V$_2$MoMn$_3$B$_4$ in Amm2, no. 38; DFT-r2SCAN; log moment slope with log volume 2.38; hydrostatic bulk modulus 228 GPa
V$_2$Ir$_3$Ga in P4/mmm, no. 123; DFT-r2SCAN; log moment slope with log volume 5.90; hydrostatic bulk modulus 256 GPa
Ti$_5$Fe$_4$Sb$_4$ in R3m, no. 160; DFT-r2SCAN; log moment slope with log volume 5.40; hydrostatic bulk modulus 105 GPa
Ca$_2$La$_2$Mg$_3$ in Cmmm, no. 65; DFT-r2SCAN; log moment slope with log volume 1.08; hydrostatic bulk modulus 24.5 GPa